DFT results

1. Hf3Rh2Au3 (P-62m): r2SCAN absorption of a small sphere in water (400 to 700 nm) 15 μm²/μm³, absorption of a small sphere in water (700 to 1350 nm) 5.1 μm²/μm³